AlCsH4 (space group F-43m) | DFT-HSE06 | calculated E_g^dir 5.766 eV | Hill shear modulus 4.42 GPa | Young's modulus (Voigt–Reuss–Hill average) 11.01 GPa | C11 15.75 GPa | C12 2.93 GPa | C44 3.43 GPa
Ru3Ge2 (space group P-3m1) | DFT-r2SCAN | formation energy from the elements 0.05 eV atom⁻¹
Ti2CoGa3 (space group P4/mmm) | DFT (LDA) | magnetic moment 0.06 μB/atom
Ir2Sc3YMg4 (space group Amm2), -2.25% biaxial strain in the (010) plane | DFT-HSE06 | mean atomic volume 21.2 Å³ per atom
CsRbCa2P2 (space group P4mm) | DFT-r2SCAN | a 5.072 Å | length of lattice vector c 7.947 Å | density 2.928 g/cm3 | avg. NN distance r_NN 3.120 Å
α-Pt2Si | SCAN | formation energy from the elements -0.92 eV atom⁻¹; vs measured: formation enthalpy -213 kJ/mol (298 K)
ZnCd5SSe5 (space group R3), -0.5% biaxial strain in the (0001) plane | Stillinger-Weber (force field) | strain energy 0.491 meV atom⁻¹ | avg. in-plane stress (+ = tension) -0.599 GPa
B5P2As2Sb (space group R3m) | GFN1-xTB (tight binding) (remark: without LO-TO splitting) | maximum zone-center phonon frequency (no LO-TO splitting) 777 cm⁻¹